Computed values

Task: estimate the HSE06 on r²SCAN geometries result for an O atom (bonded to 3 In and 1 Ga at 2.06 to 2.37 Å) in a-InGaZnO (In:Ga:Zn = 1:2:1) (sample 4, generated by quenching, no defect introduced) (remark: such values missed their lab check; a learned potential made the glass).
Answer: quadrupole coupling C_Q of ¹⁷O -3.08 MHz